DFT (LDA) predicts that Pb₃SiS₈ [R3̄m] (+1.6% (0001) biaxial strain) has a mean density of states in a window of roughly ±0.4 eV centred on E_F of 0.345 states/eV per atom, a strain energy of 1.818 meV atom⁻¹ and an average in-plane normal stress (+ tensile, − compressive) of 0.836 GPa.

DFT-r2SCAN predicts that Re₃P [I4̄2m] has a mean density of states in a window of roughly ±0.4 eV centred on E_F of 0.568 states/eV per atom.

optB88-vdW predicts that Cu₂PBr [P6̄m2] (under an applied pressure of 6 GPa) has a mean density of states in a window of roughly ±0.4 eV centred on E_F of 0.333 states/eV per atom.

DFT (LDA) gives NbBiTe₄ [Pmn2₁] a mean density of states in a window of roughly ±0.4 eV centred on E_F of 0.469 states/eV per atom.

DFT (LDA) predicts that Hf₂Sc₃N₃O₄ [Immm] (in the Sc₃Ti₂N₃O₄ lattice) has a mean density of states in a window of roughly ±0.4 eV centred on E_F of 0.118 states/eV per atom.

RPBE predicts that LiNb2O4 [Fd-3m] has a mean density of states in a window of roughly ±0.4 eV centred on E_F of 0.430 states/eV per atom.

DFT (LDA) predicts that Ni₂Fe [Fmmm] has a mean density of states in a window of roughly ±0.4 eV centred on E_F of 1.075 states/eV per atom, a spin polarization near E_F of -46.95 % and a largest on-site spin moment of 2.577 Bohr magnetons.

DFT-PBE predicts that NbTaO₄ [P4̄2₁m] has a mean density of states in a window of roughly ±0.4 eV centred on E_F of 0.460 states/eV per atom.

PW91 gives Nb₂ZrHfO₈ [Pmm2] (+1% (001) biaxial strain) (remark: doubtful: the average over energy may be far from the value at the Fermi level itself, and can even change the other way) a mean density of states in a window of roughly ±0.4 eV centred on E_F of 0.500 states/eV per atom.

DFT-PBEsol gives Au₁₀SrBa [P6/mmm] (ε_[0001] = -1.6%, uniaxial) a mean density of states in a window of roughly ±0.4 eV centred on E_F of 0.387 states/eV per atom.

DFT (LDA) gives ReVS₄ [P3̄m1] (+1.5% (0001) biaxial strain) a mean density of states in a window of roughly ±0.4 eV centred on E_F of 0.785 states/eV per atom and a largest on-site spin moment of 0.002 Bohr magnetons.

DFT (LDA) gives SbBP₂ [P3m1] a mean density of states in a window of roughly ±0.4 eV centred on E_F of 0.217 states/eV per atom.

DFT-PBE predicts that BiInNb [Cc] has a mean density of states in a window of roughly ±0.4 eV centred on E_F of 0.617 states/eV per atom.

DFT-PBEsol predicts that La-123 [Pmmm] (+3% (001) biaxial strain, out-of-plane dimension fixed) (remark: doubtful) has a mean density of states in a window of roughly ±0.4 eV centred on E_F of 0.459 states/eV per atom.

DFT-PBE gives linnaeite (tricobalt tetrasulfide) (ε_[001] = +1.5%, uniaxial) a mean density of states in a window of roughly ±0.4 eV centred on E_F of 0.617 states/eV per atom.

DFT-PBE gives Sn₃Cu₂Ag₁₀Sb [Pm] (+1.6% strain along [010], no Poisson relaxation) a mean density of states in a window of roughly ±0.4 eV centred on E_F of 0.270 states/eV per atom.